SrZrSbAsO8 (space group #8); SevenNet-0 (machine-learned potential); formation energy: -2.12 eV per atom
strontium orthogermanate (space group #40); r²SCAN; formation energy: -2.72 eV per atom
CdMgTiSe4 (space group #82); MACE-MPA-0 (machine-learned potential); formation energy: -0.90 eV per atom
Sn3Cd3Se2Te4 (space group #8); rev-vdW-DF2; formation energy: -0.34 eV per atom
Ba3AsClBr2 (space group #123); DFT-LDA (remark: doubtful: it includes the strain energy of another functional's geometry); formation energy: -2.06 eV per atom
Nb2TaVSi4Sb4 (space group #107); PET-OMat-S (machine-learned potential); formation energy: -0.34 eV per atom
La4MnPdN4 (space group Cmmm); DFT-LDA (remark: doubtful: it includes the strain energy of another functional's geometry); formation energy: -1.26 eV per atom
Mg2AgO6Br (space group #146); r²SCAN (remark: doubtful: two programs disagree under PBEsol); formation energy: -0.92 eV per atom
CoFe2Se4 (space group C2/m); PET-OMat-S (machine-learned potential); formation energy: -0.24 eV per atom
HfMnRhCu (space group #111); PET-OMat-S (machine-learned potential); formation energy: -0.28 eV per atom
Li3NbO8 (space group #121); r²SCAN; formation energy: -1.48 eV per atom
CsGdO2 (space group #194); SOGGA; formation energy: -2.65 eV per atom